Task: estimate the PBEsol+D3(BJ) result for the strontium indium gallium sulfide SrInGaS4 (space group I222).
Answer: enthalpy of mixing ΔH_mix from the I422 end members SrIn2S4 and SrGa2S4 2.727 meV/atom